| crystal | symmetry | system | theory | calculated band gap [eV] | lab value |
|---|---|---|---|---|---|
| Bi<sub>2</sub>Se<sub>3</sub> (bismuth selenide) | #167 | (0001) surface plane, 9.7 Å slab | GGA-PBEsol | 0.8 | bulk Bi2Se3 (tetradymite type, R-3m): band gap = 0.28 eV |